When Ag$_6$AlInMg$_8$ (#139) is calculated with TM (remark: doubtful: it includes the strain energy of another functional's geometry), the formation enthalpy is -0.1 eV/atom.

When AuGaSTe (Cc) is calculated with r²SCAN, the m$_h$* (harmonic average over directions) is 0.550 m_e, the Voigt–Reuss–Hill shear modulus is 14.53 GPa, the VRH Young's modulus is 36.94 GPa, the ν$_H$ is 0.271 and the longitudinal sound velocity v$_l$ (polycrystalline) is 2.620 km/s.

When Ca4Al2Ge2AsP (Pm) (on the lattice of Sr4Al2Ge2AsP) is calculated with HSE (remark: doubtful), the optical constant k at λ = 589 nm is 1.075.

When S$_2$SbSc$_4$ (#63) ((001) biaxial strain, ε = -3%) is calculated with GGA-PBEsol, the near-Fermi-level density of states (DOS, window half-width ≈ 0.4 eV) is 0.571 states/eV per atom, the strain energy E$_s$ is 16.07 meV per atom and the average of the two in-plane principal stresses (tension taken as positive) is -4.417 GPa.

We ran RPA@PBEsol on MgMnPtRh (#216) (remark: doubtful: it includes the strain energy of another functional's geometry) and found that its formation enthalpy is -0.6 eV/atom.

We ran SevenNet-0 (machine-learned potential) on CrAg2 (Cmcm) (remark: not the ground state) and found that its bulk modulus B is 75 GPa.

We ran SCAN+rVV10 on FeGe$_2$ (#136) and found that its structural energy difference relative to the I4/mcm form is 65.18 meV per atom.

When Hf$_4$S$_5$Te$_3$ (#156) is calculated with r²SCAN+D3(BJ), the formation enthalpy is -1.5 eV/atom.

When Ti2Pt3 (Cmcm) is calculated with r²SCAN, the lattice parameter a is 14.20 angstrom, the b-axis length is 4.751 angstrom, the unit-cell edge length c is 4.634 angstrom, the mass density is 14.47 g/cm3, the nearest-neighbor distance averaged over all atoms is 2.640 angstrom and the shortest Pt–neighbor distance in the first coordination shell is 2.617 angstrom.

When Ga$_2$Ni$_2$Se$_5$ (#164) is calculated with HSE, the calculated E$_{gap}$ is 0.0 eV.

We ran PET-OMat-S (machine-learned potential) on As$_3$Cd$_2$PSi$_2$ (#8) (P1 atomic arrangement with 50% mixed pairs) and found that its Voigt–Reuss–Hill shear modulus is 25.99 GPa, its VRH Young's modulus is 67.46 GPa, its highest phonon frequency at q = 0 for the cell used in the calculation is 476.7 1/cm, its relative energy vs. C2 ordering is 81.13 meV per atom, its ν$_H$ is 0.298 and its longitudinal sound velocity v$_l$ (polycrystalline) is 4.447 km/s.

When Fe2CoPt2Ni (P4mm) is calculated with r²SCAN, the shear sound speed (polycrystalline) is 2.594 km/s and the Debye temperature from elastic wave velocities is 368.1 K.

When Ca3Sc4O9 (R3) is calculated with SevenNet-0+D3(BJ) (machine-learned potential), the formation enthalpy is -3.4 eV/atom.

When AsBa$_2$Li$_3$Sb$_2$Sr (#38) is calculated with r²SCAN, the formation enthalpy is -1.1 eV/atom.

We ran LDA on AgHfMn (#107) and found that its net magnetization is 0.8 Bohr magnetons per atom.

We ran SevenNet-0 (machine-learned potential) on Ba$_2$S$_6$SnTi (#99) (remark: doubtful: it relaxed to a cell whose proportions differ from the given one's by over 8%) and found that its V/N is 27 Å3/atom.